DFT results

1. R-stacked 2L-WSe₂ halfway along the sliding coordinate connecting the AbA BcB and AbA CaC states, at +1% biaxial strain, sites lettered from the bottom, anions in capitals: rev-vdW-DF2 (remark: not checked against measurements; sensitive to the choice of valence shells) energy relative to AbA BcB stacking 17.15 meV per unit cell, interlayer spacing between the facing atomic planes 3.287 Å
2. ZrO₂:Y,F (P21/c monoclinic) with 6.25% cation-site Y and 3.12% anion-site F, stress-free, one quasi-random Zr30Y2O62F2 cell: DFT-r2SCAN (remark: not checked against measurements) mean optical permittivity 4.73
3. interstitial C at the metastable form of the coincidence interface of Al3Sc(111) with N-terminated wurtzite AlN(000-1), most stable site, one solute atom per 1.16 nm², matched at 4:13 surface cells, rotated by 13.9°, AlN strained by 3.2% and 3.2%: DFT-r2SCAN (remark: an idealized interface, with no sites tried inside the AlN; the clean interface may be only metastable) shortest C-Al distance from the solute 1.98 Å, shortest C-Sc distance from the solute 2.24 Å, Bader charge of the C solute -2.98 e, Voronoi volume of the C solute 10.6 Å³
4. decomposition of surface-bound C₂H₄ to 2 surface-bound CH₂ fragments on the Rh(211) facet: harmonic transition-state theory on r2SCAN+rVV10//rev-vdW-DF2 (remark: the same calculation in rev-vdW-DF2 missed its lab check on barriers; the slab's lower magnetic state isn't used) log10 of the forward rate constant in s⁻¹ (200 °C) 1.1, log10 of the forward rate constant in s⁻¹ (300 °C) 3.2, log10 of the forward rate constant in s⁻¹ (400 °C) 4.7, log10 of the backward rate constant in s⁻¹ (300 °C, per site at unit coverages) 4.6, log10 of the reaction probability per collision from the gas (300 °C) 0.0
5. one adsorbed Mo atom on an Mg(0001) substrate: transition-state theory on PBEsol with r2SCAN+rVV10's prefactor (remark: the same calculation in r2SCAN+rVV10 missed its lab check on barriers; the prefactor is assumed, and may be tenfold off) rate per path of exchange with a surface atom (25 °C) 2.8e+09 s⁻¹, rate per path of exchange with a surface atom (100 °C) 9.2e+09 s⁻¹, rate per path of exchange with a surface atom (250 °C) 3.6e+10 s⁻¹
6. the first transition state in the aqueous cleavage of the Sc-O bond of ScF2(H2O)-OSc(OH)2(H2O) (a cluster model of Sc2O3) by F⁻, 3 further explicit waters, etchant at 1 mol/L, a path on which the metal first binds the new group; at this point: Sc-F forms: B3LYP-D4/C-PCM Sc-O distance (bond to the leaving group) 2.091 Å, magnitude of the imaginary frequency 113 cm-1, Sc-F distance (forming bond) 2.796 Å, angle between the forming bond and the bond to the leaving group 75 degrees
7. bare ruthenium(0001), reaction RuO4 → RuO3* + O* at a full inhibitor layer of hexanethiol (bound by HexSH → C6H13S* + ½ H2; 5.7 per nm²), 1.57 nm² cell, gas at 10 Pa: transition-state theory on optB88-vdW//r2SCAN+rVV10 (remark: not checked against measurements; each molecule is taken to wait as the bound ion; from a constrained structure, not a true saddle; other bonds change too; the adsorbed precursor is ionized, so this holds only at about one per cell; the inhibitors move aside, over an unknown barrier; the top may be a constrained point on the way into the layer; with estimated vibrations) log10 of the rate constant of the reaction from the adsorbed state in s⁻¹ (250 °C) -0.4
8. bixbyite diindium trioxide, point defect Nb_In, C2-symmetric In site, charge +2, no free-carrier scattering, 1e20 defects/cm³: HSE06 (partly with r2SCAN force constants) + T-matrix and Boltzmann transport (remark: the same calculation in r2SCAN missed its lab check on dopants that give free carriers; the defect's scattering is probably a little low) mean phonon-defect scattering rate (0.5 THz) 0.022 ns⁻¹, mean phonon-defect scattering rate (1 THz) 0.35 ns⁻¹, mean phonon-defect scattering rate (1.5 THz) 1.8 ns⁻¹, mean phonon-defect scattering rate (2 THz) 6.2 ns⁻¹, mean phonon-defect scattering rate (3 THz) 50 ns⁻¹, mean phonon-defect scattering rate (4 THz) 61 ns⁻¹
9. α-aluminum(III) oxide [R3̄c], point defect P_O, net spin 1 μB at charge +4 and 0 μB at charge +3: DD-r2SCAN (remark: it has rearranged away from the named sites; an unsure charge correction) mass-weighted displacement ΔQ between the charge states (+4/+3) 2.56 amu^½ Å, largest displacement of an atom between the charge states (+4/+3) 0.40 Å
10. InGaZnO₄ (amorphous), O atom (neighbours Zn at 2.02 Å (which has 3 O), Zn at 2.03 Å (4 O), In at 2.16 Å (6 O), In at 2.17 Å (6 O); 2.52 Å from the defect) at an O vacancy (charge 0; the missing O was bonded to 1 Ga and 2 Zn; nearest metals Ga at 1.5 Å, Zn at 1.5 Å, Zn at 2.2 Å, Ga at 3.2 Å and Ga at 3.6 Å): DFT-r2SCAN (remark: not checked against measurements; a learned potential made the glass; with the core hole its sign may differ) initial-state O 1s binding-energy shift (relative to its element's mean in the defect-free film) -0.11 eV, initial-state O 1s binding-energy shift (relative to the same atom without the defect) 0.41 eV
11. o-hafnium(IV) oxide [Pca2₁], point defect Va_O, charge +1, spin 1/2, on the O site with 3 Hf at a mean 2.10 Å, about C1 symmetry: DD-PBE0 on HSE06 geometries (remark: the electron may be partly the host's own) net spin on all the Hf atoms 0.61 electrons, net spin on all the O atoms 0.38 electrons
12. amorphous oxide with a metal composition of In:Ga:Zn = 1:2:1, Ga atom (bonded to 5 O; to 4 O without the defect; 2.06 Å from the defect) at an O vacancy (charge 0; the missing O was bonded to 1 In and 2 Ga; nearest metals In at 1.6 Å, Ga at 1.7 Å, Ga at 2.1 Å, Ga at 3.5 Å and Ga at 3.7 Å): HSE06 on r2SCAN geometries (remark: such values missed their lab check; a learned potential made the glass) quadrupole coupling C_Q of ⁷¹Ga 22.7 MHz
13. gas-phase reaction e + MoClBr → MoCl + Br⁺ + 2e: r2SCAN-D4//ωB97X-D3(BJ) (remark: not checked against measurements) thermochemical threshold energy at 0 K 15.20 eV
14. calcium monosilicide (CaSi) [Cmcm], point defect Siᵢ, in an open site, not as a dumbbell, lowest such form found: r2SCAN + dilute-defect thermodynamics with r2SCAN vibrations (remark: not checked against measurements; uses lower magnetic states in which it wasn't relaxed) log10 of the equilibrium concentration per lattice site at 400 °C (stoichiometric crystal) -16.7, log10 of the equilibrium concentration per lattice site at 400 °C (0.2 at.% excess Ca) -24.3, log10 of the equilibrium concentration per lattice site at 400 °C (0.2 at.% excess Si) -10.3
15. the reaction MoO(NH2)(OH)* → MoO(NH2)* + OH* on Mo/N-terminated β-Mo2N(001): rev-vdW-DF2 (remark: this method missed its lab check) activation barrier from the adsorbed reactant 0.42 eV
16. dissociation of Ta(NH₂)Cl₅* into Ta(NH)Cl₅* and H* on N-terminated ε-TaN(101̄1): harmonic transition-state theory on rev-vdW-DF2 (remark: this method missed its lab check on barriers) log10 of the forward rate constant in s⁻¹ (200 °C) 9.1, log10 of the forward rate constant in s⁻¹ (300 °C) 9.7, log10 of the forward rate constant in s⁻¹ (400 °C) 10.2, log10 of the backward rate constant in s⁻¹ (300 °C, per site at unit coverages) -7.0
17. AlN(101̄0) slab, initially bare, with F surface coverage of 6.5 atoms per square nanometre, reaction 1/2 F2(g) → F(surface), 0.93 nm² cell: r2SCAN+rVV10 (remark: not checked against measurements; a rebuilt layer, which a real surface needn't reach) mean reaction energy (from zero up to this coverage) -4.41 eV, mean reaction energy (from 4.3 per nm² up to this coverage) -4.70 eV
18. the reaction cyclo[CH(SiCl3)CHCHCHCH]* → (Cp)* + SiCl3* on Ni/Si-terminated NiSi(010) (axes b < a < c): harmonic transition-state theory on r2SCAN+rVV10//rev-vdW-DF2 (remark: the same calculation in rev-vdW-DF2 missed its lab check on barriers) log10 of the forward rate constant in s⁻¹ (200 °C) -7.6, log10 of the forward rate constant in s⁻¹ (300 °C) -3.8, log10 of the forward rate constant in s⁻¹ (400 °C) -1.2, log10 of the backward rate constant in s⁻¹ (300 °C, per site at unit coverages) -8.8, log10 of the reaction probability per collision from the gas (300 °C) -0.3
19. V_S near the a-HfO₂/1L-WS₂ interface, 1.5 Å into the monolayer WS2 from interface 1, at a site bonded to 3 W: HSE06+D3(BJ) (remark: one site in one model; this method missed its lab check) isotropic W-183 hyperfine coupling of the atom with the most spin (charge state -1) -17.6 MHz
20. isolated neutral B–V diatomic system, lowest electronic state found, relative to the separate atoms: scalar-relativistic MP2 (remark: not checked against measurements) interaction energy (0.1 Å apart) 8465.9 eV, interaction energy (0.125 Å apart) 5946.4 eV, interaction energy (0.15 Å apart) 4387.2 eV, interaction energy (0.2 Å apart) 2588.4 eV, interaction energy (0.25 Å apart) 1622.1 eV, interaction energy (0.3 Å apart) 1065.8 eV
21. gas-phase reaction SiF2(CH3)2 → SiF2(CH2)(CH3) + H: a collision-limit estimate on ωB97M-V//PBE0-D3(BJ) with Lindemann falloff (remark: not checked against measurements) log10 of an upper bound on the rate constant in s⁻¹ (300 °C, in 100 Pa of N2) -21.7
22. amorphous oxide with a metal composition of In:Ga:Zn = 1:3:2, Ga atom (with a share of the trapped electrons; neighbours O at 1.87, 1.90 and 1.91 Å; nearest metal Zn at 2.51 Å; 3.59 Å from the defect) at an O vacancy holding one H (charge -1; as H on metal; the missing O was bonded to 2 In, 1 Ga and 1 Zn; nearest metals In at 2.0 Å, In at 2.2 Å, Ga at 2.2 Å, Zn at 2.3 Å and Ga at 3.5 Å): HSE06 on r2SCAN geometries (remark: such values missed their lab check; a learned potential made the glass; metals trap two of the electrons, and in HSE06 such forms are almost never as stable as charge +1) quadrupole coupling C_Q of ⁷¹Ga 13.4 MHz, field-gradient asymmetry η 0.60
23. gaseous SiPh(OMe)2, name: dimethoxo(phenyl)silicon: binary-encounter-Bethe (BEB) theory on Hartree-Fock orbitals with an ωB97M-V threshold (remark: not checked against measurements) peak total electron-impact ionization cross section 23.5 Å², electron energy at the peak of the ionization cross section 78 eV
24. reaction iPr-amd* → CH3CH(CH2)NC(CH3)NCH(CH3)CH3* + H* on Al-terminated θ-CuAl2(001), iPr-amd: N,N'-diisopropylacetamidinate: r2SCAN+rVV10//rev-vdW-DF2 (remark: not checked against measurements) reaction energy (each species adsorbed separately) 0.30 eV